DD-RSH-CAM run on alpha-silicon nitride, C_i finished: transition level above valence band (+4/+2) = 0.76 eV, transition level below conduction band (+4/+2) = 6.53 eV, transition level above valence band (+2/+1) = 2.20 eV, transition level below conduction band (+2/+1) = 5.10 eV, transition level above valence band (+1/0) = 2.59 eV, transition level below conduction band (+1/0) = 4.71 eV
DD-RSH-CAM run on monoclinic lanthanum tantalate, Ta_i (remark: further charges may be stable) finished: transition level above valence band (+5/+3) = 4.55 eV, transition level below conduction band (+5/+3) = 1.63 eV, transition level above valence band (+3/+1) = 5.15 eV, transition level below conduction band (+3/+1) = 1.03 eV
r2SCAN with HSE06 band edges run on Ti3W(PO4)6 [R3], Al on Ti's site, site 3a at 0 0 0 (remark: further charges may be stable) finished: transition level above valence band (0/-1) = 1.24 eV, transition level below conduction band (0/-1) = 2.70 eV
r2SCAN with HSE06 band edges run on BaGa2Si2O8 [C2/c], Cr_Ga, 8f site, fractional coordinates 0.13, 0.43, 0.89 finished: transition level above valence band (0/-1) = 4.89 eV, transition level below conduction band (0/-1) = 1.11 eV, transition level above valence band (-1/-2) = 5.72 eV, transition level below conduction band (-1/-2) = 0.28 eV
r2SCAN+rVV10 with HSE06 band edges run on Cd3Te2Se [Cc], Cd vacancy, site 4a at 0.02 0.42 0.02 finished: transition level above valence band (+2/0) = 0.13 eV, transition level below conduction band (+2/0) = 1.34 eV, transition level above valence band (-1/-2) = 0.83 eV, transition level below conduction band (-1/-2) = 0.64 eV
DFT-HSE06 run on monoclinic hafnium oxide, Al_Hf–Si_Hf (remark: some electrons of Al_Hf–Si_Hf(-3) may be the host's own) finished: transition level above valence band (-1/-3) = 5.25 eV, transition level below conduction band (-1/-3) = 0.44 eV
DFT-HSE06 run on magnesium metastannate [R3c], V_O (remark: further charges may be stable) finished: transition level above valence band (+2/+1) = 2.66 eV, transition level below conduction band (+2/+1) = 1.48 eV, transition level above valence band (+1/0) = 2.85 eV, transition level below conduction band (+1/0) = 1.29 eV
r2SCAN+rVV10 with HSE06 band edges run on TlDySe2 [R-3m], Se_Tl (remark: further charges may be stable; 4f levels left out) finished: transition level above valence band (0/-1) = 0.01 eV, transition level below conduction band (0/-1) = 1.69 eV, transition level above valence band (-1/-3) = 1.00 eV, transition level below conduction band (-1/-3) = 0.70 eV
DFT-HSE06 run on ZnIn2Se2S2 [P1], V_In, at (0.5, 0.49, 0.0), Wyckoff 1a (remark: further charges may be stable) finished: transition level above valence band (+3/+1) = 0.31 eV, transition level below conduction band (+3/+1) = 1.87 eV, transition level above valence band (+1/-1) = 1.14 eV, transition level below conduction band (+1/-1) = 1.04 eV, transition level above valence band (-1/-2) = 1.52 eV, transition level below conduction band (-1/-2) = 0.66 eV
DFT-HSE06 run on C7H10N2 [P21/c], V_H (remark: further charges may be stable) finished: transition level above valence band (0/-1) = 1.90 eV, transition level below conduction band (0/-1) = 2.40 eV
DFT-r2SCAN run on m-zirconia, Cl_O–Sc_Zr (remark: the host may rearrange around Cl_O–Sc_Zr(+4)) finished: transition level above valence band (+4/+2) = -0.42 eV
r2SCAN+rVV10 with HSE06 band edges run on Ba4In2Te2Se5 [P4/mbm], Te_Se, Wyck. 8k, x/a = 0.34, y/b = 0.84, z/c = 0.2 (remark: further charges may be stable) finished: transition level above valence band (+1/0) = 0.30 eV, transition level below conduction band (+1/0) = 2.36 eV